[DFT (r2SCAN)] BaCaIn2Zn2 [P-3m1]: volume = 27.3 Å³/atom
[HLE16] MgCd2ZnSO3 [Pm], +0.8% uniaxial strain along [010]: calculated E_g (direct) = 2.293 eV
[PET-MAD-S 1.6 (machine-learned potential)] As2GaIn3N2 [P3m1]: ΔH_f = -0.09 eV atom⁻¹
[hybrid DFT (HSE06)] In2N4ScY [I-4m2], under biaxial strain of +1.5% in the (001) plane: calculated energy gap = 2.17 eV
[vdW-DF] CsLiP2Zn2 [P-3m1]: volume = 22.8 Å³/atom
[PET-MAD-S 1.6 (machine-learned potential)] NaRhSSe [R3m]: bulk modulus K = 65 GPa
[DFT (r2SCAN)] Ag2Ca4CoCuN2 [I4/mmm]: net magnetization = 0.15 μB per atom
[PET-OMat-S (machine-learned potential)] CaSnN2 [I-42d] (remark: doubtful: it relaxed to a cell whose proportions differ from the given one's by over 8%): Voigt–Reuss–Hill shear modulus = 34.52 GPa, isotropic Young's modulus in the Voigt–Reuss–Hill (VRH) scheme = 90.90 GPa, C11 = 188.5 GPa, C12 = 66.64 GPa, C13 = 79.47 GPa, C33 = 68.66 GPa